Calculated properties

Calculations on Na4MgCr3O12 (No. 82) (temperature: 300) with DFT (r2SCAN) yield a lattice thermal conductivity in its best direction at 300 K by the Boltzmann equation in r2SCAN of 1.01 W/(m K), a mean lattice thermal conductivity with one isotope of each element at 300 K by the Boltzmann equation in r2SCAN of 0.89 W/(m K), a share of the heat-carrying phonons' scattering that is by four-phonon collisions at 300 K by the Boltzmann equation in r2SCAN of 36 % and a free path beyond which half of the heat is carried at 300 K by the Boltzmann equation in r2SCAN of 3.6 nm.
With DFT (r2SCAN), we obtain for Lu3Ir (No. 62) an energy of formation of -0.7 eV per atom.
Calculations on LiPt2Zn (No. 139) with phonons alone in r²SCAN, at 300 K yield a mean free path of electrons at 300 K in r2SCAN of 23.1 nm.
Calculations on HfZr3 (No. 221) with DFT (r2SCAN) yield an energy of formation of 0.1 eV per atom.